OCH3-terminated α-cristobalite SiO2(101) at 4.9 OCH3 nm⁻², etch step (*O)3Si(OCH3) + HF(g) + HF(g) → (*O)2SiF(OCH3) + *OH + HF(g) (HF breaking the Si-O back bond, with a second HF as the proton's relay), cell area 1.63 nm²; RPBE//r2SCAN+rVV10 (remark: r2SCAN+rVV10 missed its lab check on barriers); activation barrier (from the adsorbed state) 1.43 eV; transition-state energy (relative to the separated reactants) 0.95 eV; reverse barrier (from the adsorbed products) -0.12 eV
bare Ir(111), ordered monolayer of the carboxylic acid C7H5F9O2 (R-COOH → RCOO* + ½ H2, R = 1H,1H,2H,2H-perfluorohexyl), 2.24 molecules per nm², 1 per cell; BEEF-vdW on rev-vdW-DF2 geometries (remark: this kind of calculation missed its lab check; such changes were mostly too negative); change in work function on coating -0.96 eV
Si (elemental silicon), native Si interstitial, spin-polarized, total moment 0 μB at charge state +2 and 1 μB at charge state +1; r2SCAN + one-dimensional multiphonon theory with HSE06 coupling (remark: one charge is never the lowest (negative U); from an extrapolated curve; near or past the s-wave limit, so it only shows fast capture; such values missed their lab check badly, and real capture can be far faster); direct multiphonon capture cross-section at 300 K (electron capture at charge +2) 9.6e-13 cm²
ferroelectric o-phase (Pca21) HfO2 (001) layer between two grounded W (110) contacts, 8 cation planes thick, bcc W strained to fit the film, abrupt single-domain model, polarization counted from cubic fluorite, with 1/2 O removed for each outermost cation at its top interface; TASK on r2SCAN+rVV10 geometries (remark: not checked against measurements); difference between the polarities in the two interfaces' mean electron barrier (polarized up minus down) -0.57 eV